crystal; space group; theory; result
Sc2Rh5In; Pbam; r2SCAN; resistivity times mean free path along worst axis 18.0 ×10⁻¹⁶ Ω m²
CuAu6; P4/mmm; r2SCAN; resistivity times mean free path along worst axis 16.1 ×10⁻¹⁶ Ω m²
Ag2La5Pd5; C2/m; r2SCAN; resistivity times mean free path along worst axis 34.9 ×10⁻¹⁶ Ω m²
AuPtSr4; P4/mmm; r2SCAN; resistivity times mean free path along worst axis 25.6 ×10⁻¹⁶ Ω m²
Ni3Ge2S2; R-3m; r2SCAN; resistivity times mean free path along worst axis 20.7 ×10⁻¹⁶ Ω m²
AgAl2Y6; Immm; r2SCAN; "resistivity times mean free path along worst axis 74.2 ×10⁻¹⁶ Ω m²; spin polarisation of current 17 %"
Mo4Nb3Ta2; P-3m1; r2SCAN; resistivity times mean free path along worst axis 9.35 ×10⁻¹⁶ Ω m²
LaY2ZrN4; P2/m; r2SCAN; resistivity times mean free path along worst axis 21.8 ×10⁻¹⁶ Ω m²
PdRh3V2; Cmmm; r2SCAN; "resistivity times mean free path along worst axis 13.9 ×10⁻¹⁶ Ω m²; spin polarisation of current 4 %"
Ru2Sn3; P-4c2; r2SCAN; resistivity times mean free path along worst axis 659 ×10⁻¹⁶ Ω m²
La4Rh3; R-3m; r2SCAN; resistivity times mean free path along worst axis 37.7 ×10⁻¹⁶ Ω m²
B2MoTi; Pmc21; r2SCAN; resistivity times mean free path along worst axis 34.3 ×10⁻¹⁶ Ω m²
YAu6Ga; C2/m; r2SCAN; resistivity times mean free path along worst axis 25.1 ×10⁻¹⁶ Ω m²
CoHf6Si2; P-62m; r2SCAN; resistivity times mean free path along worst axis 27.3 ×10⁻¹⁶ Ω m²
V2MoSe6; C2/m; r²SCAN+rVV10; resistivity times mean free path along worst axis 520 ×10⁻¹⁶ Ω m²
Zn2GaAl8; C2/m; r2SCAN; resistivity times mean free path along worst axis 7.17 ×10⁻¹⁶ Ω m²